Relaxed structures from a DFT study of randomly placed Ta atoms on Al sites in CuAl2 (I4/mcm); 2.9 per 100 lattice sites, or 4% of the Al sites

They can include metastable forms, forms that only their symmetry keeps from distorting, and reference structures, such as a clean host or a free molecule. Many lattices were held, and may come from another functional. Learned potentials proposed many of the starting structures, and made any amorphous part.

A periodic cell (134 Al, 70 Cu and 6 Ta atoms), relaxed in PBEsol with the lattice free:
210
Lattice="-11.986 -5.9813 4.772 -6.0391 12.0317 -4.8007 -3.0105 -9.0365 -12.0443" pbc="T T T"
Cu -9.113 2.927 -15.621
Al -8.174 -1.029 -14.433
Al -10.078 0.878 -14.412
Cu -8.94 -3.062 -13.192
Cu -12.089 0.01 -13.203
Cu -9.16 2.989 -13.212
Al -10.995 -4.05 -12.186
Al -14.104 -5.109 -12.079
Al -8.101 -5.125 -12.061
Al -12.891 -2.128 -12.073
Al -10.05 -1.049 -12.055
Al -3.939 -7.011 -11.995
Al -5.014 -4.018 -12.041
Al -17.091 -3.936 -12.005
Al -6.96 -2.109 -11.971
Al -18.962 -2.005 -12.039
Al -16.038 -1.021 -12.003
Al -14.135 0.899 -12.044
Al -8.204 0.902 -11.979
Al -11.194 2.057 -12.007
Cu -9.033 -9.016 -10.904
Cu -12.048 -6.015 -10.884
Cu -6.058 -6.049 -10.869
Cu -14.98 -3.053 -10.875
Cu -9.072 3.081 -10.852
Cu -18.083 -6.064 -10.845
Cu -8.981 -3.05 -10.767
Cu -12.091 -0.038 -10.802
Cu -6.062 0.014 -10.821
Al -9.888 -11.097 -9.691
Al -12.906 -9.897 -9.702
Al -14.103 -6.911 -9.661
Al -12.98 -3.974 -9.681
Ta -17.278 -2.169 -9.683
Al -14.177 -0.996 -9.656
Al -16.067 0.9 -9.654
Al -7.034 2.092 -9.658
Al -7.016 -10.016 -9.644
Al -17.101 -8.098 -9.635
Al -5.105 -8.092 -9.639
Al -11 -7.959 -9.597
Al -8.118 -6.972 -9.639
Al -10 -5.065 -9.633
Al -16.069 -5.02 -9.637
Al -3.954 -5.01 -9.598
Al -19.149 -4.082 -9.631
Al -6.877 -3.942 -9.627
Al -11.083 -2.045 -9.615
Al -5.041 -2.041 -9.593
Al -8.125 -0.9 -9.625
Al -10.051 0.995 -9.638
Al -13.031 2.018 -9.622
Al -11.122 3.949 -9.626
Al -8.097 5.147 -9.622
Cu -11.946 -11.944 -8.5
Cu -14.983 -8.977 -8.482
Cu -9.012 -9.049 -8.477
Cu -6 -6.055 -8.475
Cu -12.063 -5.957 -8.459
Cu -18.168 0.091 -8.469
Cu -18.114 -6.06 -8.429
Cu -15.036 -3.03 -8.444
Cu -9.036 -2.933 -8.422
Cu -12.11 -0.011 -8.416
Cu -6.061 0.074 -8.435
Cu -15.074 2.967 -8.435
Cu -9.053 3.059 -8.448
Cu -6 6.021 -8.443
Al -14.055 -11.02 -7.282
Al -11.045 -9.898 -7.266
Al -7.034 -8.056 -7.258
Al -12.909 -7.984 -7.258
Al -16.014 -6.956 -7.264
Al -11.065 -3.952 -7.259
Al -17.123 -3.904 -7.279
Al -19.003 -1.989 -7.301
Al -16.098 -0.996 -7.332
Al -17.103 2.076 -7.258
Al -12.993 3.971 -7.27
Al -9.933 5.141 -7.251
Al -7.973 7.08 -7.333
Al -3.954 -6.856 -7.244
Ta -9.758 -6.756 -7.248
Al -14.107 -5.031 -7.237
Al -7.859 -4.872 -7.246
Ta -5.097 -3.865 -7.214
Al -13.015 -2.062 -7.24
Al -7.009 -1.957 -7.225
Al -4.036 -0.972 -7.24
Al -10.011 -0.9 -7.229
Al -14.164 0.919 -7.21
Al -8.108 1.016 -7.227
Al -11.11 2.069 -7.25
Al -5.108 2.1 -7.235
Al -7.033 4.041 -7.239
Al -6.952 9.967 -7.183
Al -2.043 -4.891 -7.117
Cu -12.051 -11.938 -6.097
Cu -14.985 -8.957 -6.094
Cu -18.056 0.058 -6.057
Cu -9.009 -9.105 -6.046
Cu -6.002 -6.072 -6.013
Cu -12.052 -5.936 -6.041
Cu -15.049 -2.978 -6.03
Cu -9.053 -2.932 -6.026
Cu -2.916 -2.885 -6.007
Cu -12.079 0 -6.023
Cu -6.052 0.093 -6.026
Cu -14.99 3.037 -6.038
Cu -9.055 3.066 -6.048
Cu -11.988 6.011 -6.023
Cu -6.021 5.994 -6.028
Cu -9.025 9.021 -6.006
Al -14.083 -12.979 -4.892
Al -12.938 -9.869 -4.893
Al -11.004 -7.981 -4.929
Al -8.088 -7.012 -4.871
Al -14.042 -6.914 -4.864
Al -9.952 -5.061 -4.89
Al -15.99 -5.032 -4.865
Al -3.925 -4.961 -4.857
Al -6.88 -3.942 -4.857
Al -5.025 -2.065 -4.883
Al -17.072 -1.999 -4.861
Al -10.03 0.946 -4.869
Al -3.919 0.89 -4.872
Al -15.985 0.99 -4.858
Al -13.001 -3.94 -4.818
Al -11.086 -2.034 -4.83
Al -14.12 -0.949 -4.828
Al -8.075 -0.897 -4.823
Al -13.006 2.035 -4.825
Al -7.01 2.093 -4.804
Ta -18.601 2.45 -4.815
Al -11.096 3.936 -4.845
Al -5.066 3.937 -4.764
Al -14.029 5.074 -4.84
Al -9.891 6.94 -4.778
Al -7.041 7.977 -4.773
Al -8.004 5.023 -4.673
Cu -14.939 -8.913 -3.687
Cu -8.966 -3.016 -3.68
Cu -5.982 -0.047 -3.669
Cu -9.094 2.916 -3.653
Cu -11.999 -5.961 -3.627
Cu -5.987 -6.014 -3.632
Cu -15.026 -3.019 -3.626
Cu -2.965 -2.959 -3.613
Cu -12.063 -0.009 -3.623
Cu -14.992 3.036 -3.595
Cu -2.926 2.955 -3.613
Cu -12.021 5.99 -3.633
Cu -5.933 5.977 -3.607
Cu -9.076 9.054 -3.6
Al -12.884 -8.003 -2.462
Al -9.897 -6.921 -2.53
Al -8.003 -5.048 -2.452
Al -11.02 -3.915 -2.476
Al -6.931 -2.074 -2.47
Al -9.966 -0.941 -2.454
Al -14.057 -5.056 -2.407
Al -4.983 -3.976 -2.402
Al -12.985 -2.055 -2.43
Al -15.987 -0.956 -2.445
Al -3.942 -0.979 -2.435
Al -8.029 0.932 -2.447
Al -2.003 0.92 -2.392
Al -14.098 0.963 -2.401
Al -4.891 1.885 -2.418
Al -11.127 2.03 -2.423
Al -17.071 2.071 -2.419
Ta -6.816 3.736 -2.435
Al -12.967 3.982 -2.374
Al -9.958 4.927 -2.44
Al -3.977 4.946 -2.387
Ta -8.132 6.87 -2.394
Al -13.994 7.049 -2.414
Al -11.028 8.016 -2.394
Al -15.885 5.159 -2.315
Cu -8.968 -2.992 -1.277
Cu -11.943 -5.914 -1.243
Cu -15.039 -2.994 -1.219
Cu -5.977 -0.069 -1.242
Cu -12.042 -0.015 -1.225
Cu -9.077 2.908 -1.223
Cu -2.933 2.946 -1.192
Cu -15.048 3.052 -1.196
Cu -11.993 5.993 -1.22
Al -8.037 -0.943 -0.066
Al -15.973 0.958 -0.058
Al -6.994 2.048 -0.064
Al -10.709 -7.704 -0.02
Al -13.941 -6.909 -0.009
Al -9.894 -4.99 -0.042
Al -6.917 -3.979 -0.04
Al -12.919 -3.929 -0.045
Al -5.021 -2.057 -0.021
Al -11.005 -2.007 -0.043
Al -2.062 -0.983 -0.009
Al -14.074 -0.942 -0.012
Al -9.99 0.934 -0.008
Al -3.93 0.898 0.002
Al -13.023 2.045 -0.009
Al -17.15 3.917 -0.027
Cu -8.953 -2.977 1.139
Cu -11.922 -5.914 1.205
Cu -12.023 0.028 1.178
Al -10.97 -3.907 2.414
Al -12.898 -2.037 2.385
Cu -11.938 -5.992 3.6

A periodic cell (134 Al, 70 Cu and 6 Ta atoms), relaxed in PBEsol with the lattice free:
210
Lattice="-2.9701 -3.0304 -12.0855 -2.9859 -14.9971 2.3827 -14.9726 3.019 2.4505" pbc="T T T"
Cu -5.924 -6.002 -10.916
Cu -8.931 -3.069 -10.866
Cu -2.912 -3.028 -10.863
Al -6.928 -16.038 -9.735
Al -7.958 -13.004 -9.689
Al -9.87 -11.055 -9.687
Al -6.858 -9.986 -9.683
Al -4.961 -8.03 -9.69
Al -7.892 -6.987 -9.669
Al -3.905 -5.028 -9.668
Al -12.901 -4.01 -9.674
Al -6.895 -3.991 -9.692
Al -10.978 -2.1 -9.67
Al -4.978 -2.074 -9.682
Al -13.913 -0.937 -9.659
Al -10.503 -7.67 -9.596
Al -9.869 -5.054 -9.65
Cu -8.942 -15.046 -8.478
Cu -11.817 -12.074 -8.494
Cu -5.939 -11.997 -8.503
Cu -14.957 -8.921 -8.497
Cu -17.939 -5.998 -8.468
Cu -5.939 -6.014 -8.482
Cu -14.917 -2.988 -8.454
Cu -8.834 -9.056 -8.397
Cu -11.955 -6.028 -8.438
Cu -8.961 -3.07 -8.438
Cu -2.964 -2.968 -8.428
Al -13.683 -10.757 -7.541
Al -10.963 -16.062 -7.301
Al -5.033 -15.945 -7.318
Al -12.863 -14.083 -7.265
Al -8.028 -11.177 -7.266
Al -16.984 -9.972 -7.271
Al -11.001 -9.977 -7.287
Al -4.963 -9.941 -7.274
Al -18.871 -8.042 -7.264
Al -15.92 -6.978 -7.259
Al -5.002 -3.984 -7.258
Al -16.987 -3.942 -7.25
Al -18.793 -14.041 -7.242
Al -6.947 -14.041 -7.236
Al -9.899 -13.051 -7.209
Ta -15.56 -12.633 -7.213
Al -20.016 -11.074 -7.234
Al -12.915 -8.047 -7.23
Al -6.875 -8.048 -7.192
Al -3.98 -7.032 -7.184
Al -14.009 -5.051 -7.246
Al -7.958 -5.025 -7.237
Al -11.015 -3.985 -7.238
Al -12.899 -2.055 -7.233
Al -6.951 -2.129 -7.227
Al -9.907 -0.996 -7.226
Al -15.849 -0.909 -7.205
Al -9.839 -6.892 -7.088
Cu -9.013 -15.131 -6.067
Cu -14.874 -15.044 -6.061
Cu -17.95 -11.974 -6.051
Cu -12.024 -12.023 -6.058
Cu -5.895 -11.989 -6.112
Cu -17.91 -5.998 -6.055
Cu -14.957 -9.031 -6.05
Cu -9.056 -9.025 -6.037
Cu -11.976 -6.019 -6.03
Cu -5.995 -5.996 -6.04
Cu -14.969 -2.985 -6.033
Cu -9.012 -3.024 -6.02
Cu -3.017 -2.953 -6.013
Cu -11.97 -0.025 -6.01
Al -16.899 -13.97 -4.961
Al -5.072 -13.987 -4.853
Ta -8.08 -12.949 -4.886
Al -3.895 -11.021 -4.86
Al -18.894 -9.957 -4.854
Ta -5.213 -8.314 -4.857
Al -6.97 -15.895 -4.835
Al -10.977 -14.035 -4.835
Al -14.039 -12.994 -4.811
Al -15.94 -11.069 -4.817
Al -10.001 -11.045 -4.827
Al -7.141 -10.177 -4.842
Al -12.907 -9.963 -4.822
Al -11.041 -8.056 -4.799
Al -16.965 -8.043 -4.838
Al -14.005 -6.99 -4.829
Al -8.006 -7.028 -4.819
Al -15.877 -5.052 -4.833
Al -9.941 -5.076 -4.794
Al -3.996 -5.104 -4.832
Al -12.952 -3.976 -4.825
Al -6.988 -4.001 -4.809
Al -11.052 -2.059 -4.806
Al -5.109 -2.116 -4.806
Al -17.047 -2.047 -4.805
Al -8.075 -1.017 -4.825
Al -14.032 -0.948 -4.824
Al -15.928 0.994 -4.774
Cu -9.019 -15.095 -3.623
Cu -18.007 -11.971 -3.625
Cu -12.015 -12.024 -3.62
Cu -5.92 -11.977 -3.649
Cu -14.952 -9.044 -3.64
Cu -9.035 -9.041 -3.589
Cu -2.915 -9.037 -3.635
Cu -17.887 -6.014 -3.631
Cu -11.996 -6.01 -3.616
Cu -6.034 -6.031 -3.617
Cu -14.997 -2.996 -3.61
Cu -9.034 -3.03 -3.612
Cu -3.035 -3.047 -3.627
Cu -11.997 -0.006 -3.588
Al -4.983 -9.935 -2.464
Al -4.014 -7.054 -2.506
Al -5.063 -15.872 -2.387
Al -12.935 -14.057 -2.411
Al -15.979 -12.995 -2.44
Al -9.885 -13.025 -2.444
Al -3.961 -12.998 -2.396
Al -8.037 -11.161 -2.397
Al -14.056 -11.073 -2.409
Al -16.997 -9.952 -2.406
Al -11.078 -9.948 -2.41
Al -6.924 -8.087 -2.436
Al -12.943 -8.045 -2.401
Al -15.895 -7.003 -2.41
Al -9.992 -6.976 -2.407
Al -8.051 -5.077 -2.417
Al -2.099 -5.093 -2.429
Al -14.044 -5.034 -2.404
Al -17.069 -3.969 -2.413
Al -11.071 -3.97 -2.408
Al -5.05 -4.011 -2.423
Al -6.98 -2.113 -2.399
Al -12.951 -2.044 -2.383
Al -0.979 -2.012 -2.429
Al -9.942 -0.985 -2.399
Al -4.072 -0.955 -2.422
Al -15.955 -0.943 -2.399
Al -14.021 0.95 -2.399
Al -7.005 -13.958 -2.343
Cu -9.078 -15.088 -1.226
Cu -17.981 -11.968 -1.221
Cu -11.979 -12 -1.23
Cu -5.95 -11.903 -1.238
Cu -14.938 -9.021 -1.213
Cu -8.987 -8.981 -1.232
Cu -2.968 -9.041 -1.215
Cu -12.017 -6.006 -1.205
Cu -5.994 -6.045 -1.187
Cu -15.008 -2.985 -1.195
Cu -9.013 -3.05 -1.202
Cu -3.004 -3.007 -1.229
Cu -6.075 -0.078 -1.176
Cu -11.953 -0.007 -1.181
Al -6.881 -3.939 -0.1
Al -2.009 -0.89 -0.051
Ta -5.099 -14.125 -0.032
Al -11.025 -14.038 -0.02
Al -13.992 -12.966 -0.005
Ta -8.174 -12.873 0.006
Al -15.892 -11.05 -0.022
Al -3.927 -11.097 -0.006
Al -10.019 -10.907 0.031
Al -7.018 -10.001 -0.014
Al -12.895 -9.926 0.009
Al -16.995 -8.068 -0.012
Al -5.016 -8.071 0.001
Al -14.023 -6.968 0.019
Al -2.032 -6.97 -0.038
Al -8.038 -6.938 -0.035
Al -9.982 -5.056 -0.047
Al -3.933 -5.051 -0.025
Al -15.905 -5.043 0.026
Al -12.971 -3.957 0.008
Al -0.935 -3.932 -0.041
Al -11.023 -2.058 0.027
Al -5.028 -2.063 -0.007
Al -8.054 -1.005 0.026
Al -14.032 -0.914 0.007
Al -9.908 0.973 0.025
Al -10.948 -7.936 0.141
Cu -17.879 -12.044 1.193
Cu -11.986 -11.977 1.196
Cu -5.957 -11.937 1.199
Cu -14.987 -9.012 1.202
Cu -2.979 -9.009 1.182
Cu -8.979 -8.912 1.231
Cu -12.005 -5.973 1.218
Cu -5.933 -6.019 1.219
Cu -14.989 -2.953 1.207
Cu -8.953 -3.045 1.213
Cu -11.943 0.023 1.222
Al -6.941 -14.018 2.267
Al -9.891 -12.984 2.367
Al -15.804 -12.906 2.407
Al -8.011 -11.081 2.354
Al -17.03 -9.99 2.407
Al -11.019 -9.891 2.445
Al -12.927 -8.023 2.433
Al -15.929 -6.966 2.421
Ta -9.476 -6.404 2.383
Al -14.048 -5.01 2.418
Al -11.049 -3.898 2.384
Al -12.944 -1.996 2.415
Al -13.971 0.983 2.459
Al -13.901 -10.934 2.556
Cu -17.849 -12.016 3.636
Cu -11.875 -11.996 3.602
Cu -14.995 -8.961 3.625

A periodic cell (134 Al, 70 Cu and 6 Ta atoms), relaxed in PBEsol with the lattice free:
210
Lattice="12.0381 -5.9569 0.0008 -3.0375 -8.9933 12.0772 -3.01 -8.9341 -12.0267" pbc="T T T"
Cu -2.952 -8.876 -10.849
Al 7.063 -14.024 -9.627
Al 3.996 -12.881 -9.646
Al 2.035 -11.015 -9.612
Al -1.003 -9.948 -9.613
Cu 3.119 -14.987 -8.414
Cu 0.031 -11.982 -8.378
Cu 6.046 -11.962 -8.432
Cu 2.99 -8.988 -8.399
Cu -2.937 -8.891 -8.392
Al 7.06 -15.871 -7.235
Al -0.901 -14.043 -7.199
Al 5.127 -13.994 -7.196
Al 2.053 -12.961 -7.204
Al 8.109 -12.835 -7.208
Al -2.105 -11.006 -7.237
Al 3.963 -11.032 -7.207
Al 0.942 -9.928 -7.209
Al 6.998 -9.868 -7.232
Al -0.927 -7.995 -7.204
Cu 3.064 -14.938 -6.001
Cu -0.03 -11.97 -5.997
Cu 6.032 -11.904 -6.033
Cu 2.99 -8.983 -5.999
Cu -2.971 -8.916 -5.985
Cu -0.031 -5.977 -5.996
Cu 6.052 -17.853 -5.939
Al 6.968 -7.959 -4.854
Al 6.885 -19.943 -4.825
Al 2.071 -16.933 -4.766
Al 8.058 -16.9 -4.756
Al -0.999 -15.904 -4.771
Al 5.089 -15.819 -4.786
Al 0.972 -14.027 -4.803
Al 7.031 -13.928 -4.818
Al -2.059 -12.861 -4.798
Al 4.016 -12.894 -4.804
Al 2.052 -11.011 -4.801
Al 8.064 -10.958 -4.82
Al -0.96 -9.915 -4.811
Al 5.06 -9.881 -4.827
Al 0.955 -7.997 -4.771
Al -2.064 -6.894 -4.754
Al 3.938 -6.913 -4.804
Al -0.969 -3.925 -4.787
Cu 3.057 -14.892 -3.577
Cu -3.058 -14.841 -3.601
Cu 0.019 -11.95 -3.602
Cu 6.03 -11.916 -3.633
Cu -2.984 -8.953 -3.577
Cu 3.005 -8.952 -3.6
Cu 8.998 -8.926 -3.639
Cu -0.026 -5.974 -3.563
Cu 6.017 -17.817 -3.54
Al 4.73 -19.706 -2.43
Al 2.039 -18.781 -2.386
Al -2.122 -16.967 -2.414
Al 3.948 -16.953 -2.385
Al 0.963 -15.87 -2.395
Al -0.97 -13.974 -2.412
Al 5.11 -13.982 -2.353
Al -3.997 -12.869 -2.356
Al 2.078 -12.889 -2.387
Al -2.016 -11.013 -2.39
Al 3.973 -10.967 -2.417
Al 9.93 -11.014 -2.401
Al 0.976 -9.909 -2.381
Al 6.94 -9.889 -2.435
Al -0.942 -8.01 -2.368
Al 5.051 -7.974 -2.418
Al 11.006 -7.959 -2.436
Al 2.062 -6.864 -2.368
Al 8.05 -6.906 -2.426
Al 0.883 -3.915 -2.368
Ta 6.664 -21.515 -2.345
Al 7.033 -15.838 -2.31
Al 8.02 -12.932 -2.318
Al 3.997 -4.933 -2.273
Cu 2.963 -14.963 -1.183
Cu -2.989 -14.915 -1.197
Cu 0.035 -11.971 -1.199
Cu 5.954 -11.901 -1.227
Cu -2.921 -9.017 -1.157
Cu 8.976 -8.998 -1.244
Cu 3.013 -8.926 -1.203
Cu 6.044 -5.966 -1.22
Cu 2.896 -2.951 -1.154
Cu 2.949 -20.896 -1.146
Cu -0.051 -17.906 -1.134
Cu 5.988 -17.938 -1.144
Cu -0.048 -5.954 -1.136
Al -4.064 -16.889 -0.083
Al 5.072 -21.841 0.013
Al -1.014 -15.907 0.038
Al 0.926 -14.03 0.008
Al 3.976 -12.955 -0.009
Al -2.039 -12.89 0.022
Al 7.963 -11.054 -0.013
Al 2.081 -11.008 0.01
Al -0.91 -9.941 0.042
Al 5.031 -9.884 0.016
Al 0.967 -8.014 0.02
Al 6.956 -8.029 -0.026
Al 10.042 -6.992 0.025
Al 4.026 -6.878 0.004
Al 2.066 -5.036 0.032
Al 8.095 -5.041 -0.04
Ta 5.352 -3.614 -0.029
Al 0.887 -2.018 0.029
Al 7 -19.965 0.05
Al 1.194 -19.712 0.117
Al -2.141 -18.861 0.093
Al 3.929 -18.835 0.117
Al 2.003 -16.962 0.067
Al 8.052 -16.938 0.057
Al 4.945 -15.943 0.055
Ta 6.888 -14.094 0.05
Al -2.133 -6.954 0.055
Al -1.007 -3.923 0.063
Cu 2.925 -14.953 1.247
Cu -2.996 -14.93 1.238
Cu 0.016 -11.991 1.206
Cu 5.926 -11.924 1.211
Cu 8.954 -9.031 1.159
Cu 3.003 -8.932 1.197
Cu 6.09 -5.974 1.197
Cu 3.008 -2.996 1.229
Cu 3.097 -20.946 1.27
Cu 6.014 -17.953 1.252
Cu -0.055 -17.908 1.291
Cu -2.94 -8.982 1.293
Cu -0.05 -6.021 1.254
Al 4.076 -4.987 2.312
Al 7.014 -15.839 2.436
Al -0.974 -14.008 2.444
Al 5.031 -14.011 2.375
Al -3.971 -12.917 2.445
Al 2.014 -12.922 2.442
Al 7.998 -12.877 2.447
Al -2.027 -11.043 2.439
Al 3.921 -11.009 2.4
Al 1.013 -9.971 2.423
Ta 11.174 -8.086 2.404
Al 5.108 -8.031 2.354
Al 8.162 -6.965 2.365
Al 2.117 -6.902 2.416
Al 5.096 -19.967 2.494
Al 2.077 -18.845 2.547
Al -2.107 -17.005 2.451
Al 3.941 -16.986 2.453
Al -5.006 -15.894 2.46
Al 0.935 -15.914 2.495
Al 9.943 -10.98 2.491
Al 6.966 -9.973 2.456
Al -0.903 -8.081 2.484
Al 1.037 -4.041 2.453
Cu 6.02 -17.862 3.637
Cu 2.995 -14.958 3.639
Cu -0.032 -11.987 3.625
Cu 5.886 -12.013 3.629
Cu 3.069 -8.981 3.603
Cu 9.009 -8.934 3.623
Cu -2.997 -14.953 3.663
Cu -2.946 -9.014 3.678
Cu 0.073 -6.071 3.652
Al 6.985 -19.923 4.84
Al 5.053 -15.818 4.84
Al 0.897 -14.031 4.83
Al -2.087 -12.937 4.842
Al 3.85 -12.899 4.814
Ta 8.033 -11.074 4.826
Al 5.088 -9.974 4.839
Al 7.025 -8.107 4.844
Al -2.015 -6.95 4.847
Al 4.063 -6.958 4.788
Al -1.04 -3.973 4.784
Al 1.995 -16.989 4.875
Al 8.06 -16.96 4.853
Al -1.006 -15.937 4.887
Al 7.002 -13.925 4.86
Al 1.951 -10.965 4.886
Al -0.93 -9.941 4.921
Al 0.991 -8.089 4.882
Cu 6.004 -17.887 6.038
Cu 2.928 -14.926 6.038
Cu -0.113 -12.042 6.046
Cu 3.081 -8.934 6.022
Cu 0.018 -5.947 6.027
Cu 8.984 -14.931 6.057
Cu 5.853 -12.002 6.089
Al 6.935 -15.872 7.249
Al 3.787 -10.983 7.24
Al 6.942 -9.909 7.158
Al -1.035 -14.046 7.308
Al 4.962 -14.001 7.272
Al 1.883 -12.884 7.267
Al 7.991 -12.797 7.253
Al -2.081 -10.979 7.267
Ta 0.856 -9.846 7.266
Al -1.077 -7.923 7.344
Cu 2.933 -14.924 8.436
Cu 8.917 -14.872 8.435
Cu -0.144 -12.001 8.5
Cu 5.8 -11.926 8.467
Cu 3.016 -8.943 8.496
Al -1.028 -9.88 9.621
Al 6.917 -13.944 9.656
Al 3.84 -12.888 9.685
Al 1.899 -11.001 9.664
Cu 8.962 -14.952 10.821
